| crystal | symmetry | system | theory | remark | result |
|---|---|---|---|---|---|
| Ni6AuZn5 | P2/m | (001) surface, 12.5 Å film | r²SCAN | doubtful: the cells may differ in a second way, such as a distortion that only some of them made, so their differences needn't come from the stated change | E_surf 1.7 J/m2 |
| AlCu2Hf | P63/mmc, #194 | neutral Cu_{i} center, 32-atom cell | HSE12s | - | density of states within about 0.4 eV of the Fermi energy 0.273 states/eV per atom |
| Ge9Sn7 | P1, #1 | neutral Sn_{Ge} center (site 8 of 9), 32-atom cell | r²SCAN | - | mean outward displacement of first-shell atoms from the defect site 0.114 Å; maximum change in position of a host atom 0.133 Å |
| C2Y3 | R-3m, #166 | - | r2SCAN+SOC | - | density of states within about 0.2 eV of the Fermi energy 0.260 states/eV per atom |
| CsPbBr3 (cesium lead bromide) | Cmcm, #63 | (100) face, 6.7 Å film | r²SCAN | - | E_surf 0.2 J/m2 |
| AlNb2Sb3 | P-4m2, #115 | neutral Sb_{i} center, 24-atom cell, from the pure elements | DFT-LDA | doubtful: it includes the strain energy of another functional's geometry | E_f 5.0 eV |
| AlRh2Ta | P4/mmm, #123 | (110) face, 4.1 Å film | GGA-PBEsol | - | workfunction 4.5 eV |
| CuIn3La3Pt2 | P-62m, #189 | - | SevenNet-l3i5 (machine-learned potential) | - | mean atomic volume 24 A^3/atom |
| Cl6FeFr2Na | Fm-3m, #225 | - | HSE | - | a-axis length 10.53 Å; mass density 4.191 g cm⁻³; mean nearest-neighbour (NN) spacing 2.717 Å; shortest interatomic distance d_min 2.406 Å |
| Br6Cs2GePb | I4/mmm, #139 | I_{Br} center, 1 in 18 | HSE | - | a-axis length 8.239 Å; c-axis lattice parameter 11.52 Å; doped-site bond distance d_avg, averaged over the 2 nearest neighbours 3.046 Å; change in cell volume per atom 2.162 % |
| AlAs3BGa | Imm2, #44 | - | HSE | doubtful | effective mass of electrons 0.35 m_0 |
| Ag2Au6Ge | Cmmm, #65 | (010) face, 7.0 Å film | r2SCAN+SOC | - | density of states within about 0.2 eV of the Fermi energy 0.371 states/eV per atom |